formula  symmetry  method  result
tetragonal barium zirconium selenide Ba3Zr2Se7  No. 139  r2SCAN+rVV10  hole mass (in the ab plane) 1.2 m_e; hole mass (along c) 0.55 m_e
monoclinic cesium rubidium plutonium oxide Cs3Rb2PuO6  No. 12  r²SCAN  net magnetic moment 0.1 μB per atom
monoclinic CrSeS  No. 11  r2SCAN+rVV10  states at the Fermi level per eV per atom of its element (Cr 3d) 0.57; states at the Fermi level per eV per atom of its element (Se 4p) 0.49; states at the Fermi level per eV per atom of its element (S 3p) 0.39
tetragonal intermetallic ZrPt2Au  No. 119  r²SCAN  electrons per atom (filled shells, Zr 4d) 3.0; band centre from the Fermi level (filled shells, Zr 4d) -3.68 eV; electrons per atom (filled shells, Pt 5d) 9.0; band centre from the Fermi level (filled shells, Pt 5d) -3.61 eV; electrons per atom (filled shells, Au 5d) 9.5; band centre from the Fermi level (filled shells, Au 5d) -5.43 eV
cubic intermetallic Hf3Sn  No. 221  r²SCAN  colour CIELAB (L*) 76; colour CIELAB (a*) 8; colour CIELAB (b*) 1; colour CIELAB (C*) 8
FeGeSbO6  P-31c  r2SCAN+U  electrons per atom (filled shells, Fe 3d) 5.6; band centre from the valence band top (filled shells, Fe 3d) -5.94 eV; electrons per atom (filled shells, Ge 4s) 0.6; band centre from the valence band top (filled shells, Ge 4s) -7.64 eV; electrons per atom (filled shells, Ge 4p) 0.9; band centre from the valence band top (filled shells, Ge 4p) -4.52 eV
Hf2TiPd4As4  Pm  r²SCAN  formation energy -0.8 eV per atom
monoclinic actinium gold oxide Ac3AuO6  No. 10  r²SCAN  energy above hull 0.0 meV/atom; cohesive energy 5.98 eV/atom; density 9.51 g/cm³; formation energy with spin-orbit coupling -2.881 eV/atom